Simulation summary

According to r2SCAN, cubic PdGa<sub>26</sub>As<sub>27</sub> (F-43m, #216) has a shear modulus of 37 GPa and a Young modulus of 94 GPa.